Computed values

beta-magnesium dichloride | rVV10 (remark: without LO-TO splitting) | highest Γ-point phonon frequency: 333 1/cm